| formula | symmetry | case | theory | remark | result |
|---|---|---|---|---|---|
| α-Al2O3 | - | Ca_Al–Zn_Al | r2SCAN | the host may rearrange around Ca_Al–Zn_Al(+2); the host may rearrange around Ca_Al–Zn_Al(+1) | transition level ε(2+/+) measured from the VBM -0.22 eV |
| orthorhombic Ti3Zr2Pb5O15 | Pmm2, No. 25 | (100) surface plane, terminated by Zr2Ti3O10 over Pb5O5 and, on the other side, terminated by Pb5O5 over Zr2Ti3O10 | r2SCAN | - | mean surface excess energy per unit area 0.79 J/m^2; mean direction-averaged surface stress (tensile positive) 1.7 N/m |
| SbO(AsO4) | P212121 | Mo on As's site | r2SCAN with HSE06 band edges | further charges may be stable | unpaired-electron count n_unp at a net charge of +1 0.00; unpaired-electron count n_unp at a net charge of 0 1 |
| orthorhombic Cr2Bi6O15 | Ccc2, No. 37 | (100) surface plane, terminated by half a layer of O over O and O, from the bulk band edges | r2SCAN | - | IP 6.88 eV |
| Ni1.5Co0.5MnSn | Fm-3m, No. 225 | substitutionally disordered alloy | r2SCAN | - | volume 13.6 Å³/atom |
| Cu2CdSiSeS3 | Pmn21, No. 31 | substitutionally disordered alloy | r2SCAN | - | volume 19.9 Å³/atom |
| barium tetragermanate-type BaSi4O9 | P321, No. 150 | K_Ba center | r2SCAN with HSE06 band edges | further charges may be stable | emission linewidth at 300 K for electron capture by the 0 charge state 0.88 eV |
| Ag2HgGeTeS3 | Cm | S vacancy, site 4b at 0.35 0.28 0.23 | r2SCAN+rVV10 with HSE06 band edges | further charges may be stable | transition level ε(2+/0) measured from the VBM 0.17 eV; transition level ε(2+/0) measured down from the CBM 0.63 eV |
| Nd2O2Se | P-3m1 | neutral Nd vacancy, Nd-rich | r2SCAN | - | E_f (unrelaxed) 12.78 eV; change in total magnetic moment excluding 4f moments 1 μB |
| monoclinic Ag6W3O20Te4 | C2/c, No. 15 | Mn_Te center, 8f site at (0.08, 0.36, 0.04) | r2SCAN with HSE06 band edges | - | unpaired-electron count n_unp at a net charge of +2 1; unpaired-electron count n_unp at a net charge of +1 2; unpaired-electron count n_unp at a net charge of 0 3; unpaired-electron count n_unp at a net charge of -1 4; unpaired-electron count n_unp at a net charge of -2 5 |
| tetragonal SrS3 | P-421m, No. 113 | Br_S center, Wyckoff position 4e at (0.18, 0.68, 0.47) | r2SCAN with HSE06 band edges | - | emission linewidth at 300 K for hole capture by the -1 charge state 0.42 eV |
| L12 Al3Ti | Pm-3m, No. 221 | Ru in dilute solid solution | r2SCAN | it replaces Al | solution energy at the solubility limit -0.05 eV; relaxation volume ΔV_rel -3.6 Å³ per solute atom |
| Ca2GeSiN4 | I-4 | N vacancy | HSE06 | - | acceptor ionization energy (0/-) 3.28 eV; transition level ε(0/-) measured down from the CBM 1.72 eV |
| monoclinic TiC2O6 | P21/c, No. 14 | (001) surface plane, terminated by half a layer of O over C, 2 O, Ti, 2 O, C and 2 O, from the bulk band edges | r2SCAN | - | IP 8.54 eV |
| orthorhombic La3BO3N2 | Pnma, No. 62 | S_N center, 4c site (0.23, 0.25, 0.53) | HSE06 | - | transition level ε(+/0) measured from the VBM 2.13 eV; donor ionization energy (+/0) 0.01 eV |
| rhombohedral GaSe | R-3m, No. 166 | - | r2SCAN+rVV10 | - | monolayer thickness excluding van der Waals radii 4.73 Å; layer strain upon isolation from the bulk 0.0 %; center-to-center distance between adjacent layers in the bulk 8.02 Å; d_min (interlayer, atom to atom) 3.94 Å |